Ba1 O5 Sr4 [R-3m] was studied in hybrid DFT (HSE06), where its theoretical Eg equals 4.3 eV.
the In2 Pt2 Sc1 (010) surface [Pmmn] was studied in DFT (r2SCAN), where its WF equals 4.0 eV.
Within hybrid DFT (HSE06), Bi9 Ca4 Cd1 O30 Sb1 [P3] is found to have a theoretical E_gap with SO coupling of 2.42 eV.
Cs2K5Mo3O13 [P2/c] was studied in r2SCAN+U, where its calculated density equals 3.32 g/cm^3 and its formation energy with respect to competing phases equals 63 meV per atom.
the Ca5 Sb3 (0001) surface [P63/mcm] was studied in DFT (r2SCAN), where its specific surface energy equals 0.5 J/m².
Within hybrid DFT (HSE06), anti-K2NiF4-type Ca4Bi2O is found to have a theoretical Eg of 1.4 eV.
A (110) slab of MnSn2 (manganese distannide) [I4/mcm] was studied in DFT (r2SCAN), where its specific surface energy equals 0.7 J/m².
Within r2SCAN+U, scaled to measurement, MgAl2O4 (magnesium aluminate) [I41/amd] is found to have an Eem(Mn²⁺) from r²SCAN+U of 2.24 eV.
AgSbSe2 (silver antimony selenide) [R-3m] was studied in r2SCAN+rVV10, where its atomic volume equals 23 Å^3/atom.
Within DFT (r2SCAN), Na1 O24 Tc1 Y11 Zr3 [P1] is found to have a heat of formation of -3.5 eV atom⁻¹.
Mg1 Mn1 O8 V2 [C2/m] was studied in r2SCAN+U, where its heat of formation equals -2.4 eV atom⁻¹.
Within DFT (r2SCAN), a (111) slab of Sc2SiO5 (scandium oxyorthosilicate) [C2/c] is found to have a specific surface energy of 1.4 J/m².